DFT results

Formula & Symmetry & Case & Theory & Remark & Direct nonradiative multiphonon electron capture cross section at room temperature, initial charge state +1 [cm²] \\
\hline
diamond cubic Si & #227 & $\mathrm{C_{i}}$-$\mathrm{Ge_{Si}}$ associate, spin state with total moment 1 μB for defect charge +1 and 0 μB for defect charge 0 & r2SCAN + one-dimensional multiphonon theory with HSE06 coupling & other routes probably dominate; such values missed their lab check badly, and real capture can be far faster & 1.7e-21 \\